* Fe5Co6Ga [Immm]: DFT (r2SCAN) net magnetic moment μ 2.1 Bohr magnetons per atom
* Zr19MoSb12N3Te [P312]: DFT (r2SCAN) bulk modulus B 118 GPa
* Ta6Ni16Ge3As4 [I4/mmm]: DFT (r2SCAN) volume per atom 13 A^3/atom
* In2SeS2 [R3m], Cl on S's site: a hydrogen-like model (on r2SCAN+rVV10's band mass) (remark: a hydrogen-like estimate) deepest defect level measured from the nearest band edge 0.02 eV, dopant donor ionization energy EC − ED 0.02 eV